## elementary step TaF₅(ads) + Si(ads) → TaF₄(ads) + SiF(ads) on Si-terminated TaSi₂(101̄2) at a precoverage of 11.8 Si nm⁻², surface cell area 1.53 nm²
harmonic transition-state theory on rev-vdW-DF2 results
remark: this method missed its lab check on clean surfaces' barriers; the surface itself rearranges; the barrier may be too low, as DFT didn't follow the whole path; DFT didn't follow the whole path; may be too fast, as any rise to the separated fragments isn't counted
log10 of the forward rate constant in s⁻¹ (200 °C, per site at unit coverages): 2.5
log10 of the forward rate constant in s⁻¹ (300 °C, per site at unit coverages): 4.2
log10 of the forward rate constant in s⁻¹ (400 °C, per site at unit coverages): 5.5

## non-crystalline In-Ga oxide of metal composition In:Ga = 3:1, O atom (bonded to 2 In and 1 Ga; 3.58 Å from the defect) at interstitial H (charge -1; as a hydroxyl; nearest metals In at 2.4 Å, Ga at 2.6 Å, In at 2.6 Å, In at 2.7 Å and In at 2.8 Å)
DFT (r2SCAN) results
remark: such values missed their lab check; a learned potential made the glass; it may ionize in a larger cell; metals trap two of the electrons, and in HSE06 such forms are almost never as stable as charge +1
quadrupole coupling C_Q of ¹⁷O: 4.36 MHz
field-gradient asymmetry η: 0.33

## ligand redistribution PtH(CH₃)(CO)₂(g) + BH₃(g) → PtH₂(CO)₂(g) + BH₂CH₃(g)
CCSD(T)//ωB97X-D3(BJ) results
remark: not checked against measurements
reaction enthalpy at 298 K: -56.3 kJ/mol

## zinc-blende GaAs [F-43m], Au on Ga's site, charge 0, spin 1, about C3v symmetry, nucleus: Ga with 4 As at 2.43 to 2.46 Å, 3.97 Å from the atom with the most spin, mean of 3 alike
r²SCAN on HSE06 geometries results
remark: the ground state is unsure; sensitive to the k-mesh; rough, as it's sensitive to the k-mesh; the isotropic part lacks core polarization; in a test radical the isotropic part was over 25% off the all-electron value
isotropic ⁶⁹Ga hyperfine coupling a: 13.6 MHz
axial ⁶⁹Ga hyperfine coupling b (A∥ = a + 2b): 2.47 MHz

## the reaction Ti(N(CH3)2)3(Cp)* → Ti(N(CH3)2)3* + (Cp)* on Si/Ti-terminated C54-TiSi2(131) (axes a < b < c)
rev-vdW-DF2 results
remark: this method puts whole depositions too far uphill; an adsorbate's ring lies on the surface, and has nearly left its metal
reaction energy (each species adsorbed separately): -2.75 eV

## Nb(110) slab, initially bare, with Br surface coverage of 6.5 atoms per square nanometre, 0.92 nm² surface cell
r²SCAN+rVV10 results
number of broken back bonds in the cell: 0

## gas-phase oxidative addition Ir(acac)(cod) + SiH₂Cl₂ → Ir(SiH₂Cl)(acac)(cod)Cl, acac: acetylacetonate, cod: 1,5-cyclooctadiene
transition-state theory with Eckart tunneling on ωB97M-V//ωB97X-D3(BJ) results
remark: this method missed its lab check on rates; may be far slower at low pressure
log10 of the rate constant in cm³ molecule⁻¹ s⁻¹ (100 °C, high-pressure limit): -21.6
log10 of the rate constant in cm³ molecule⁻¹ s⁻¹ (200 °C, high-pressure limit): -20.4
log10 of the rate constant in cm³ molecule⁻¹ s⁻¹ (300 °C, high-pressure limit): -19.6
log10 of the rate constant in cm³ molecule⁻¹ s⁻¹ (400 °C, high-pressure limit): -19.0

## tetragonal PbTiO₃, rhenium at the titanium position, using elemental reference phases for the atomic chemical potentials
r²SCAN with HSE06 band edges results
remark: not checked against measurements
formation energy with Fermi level in mid gap: 5.72 eV
most stable charge with Fermi level in mid gap: 2 e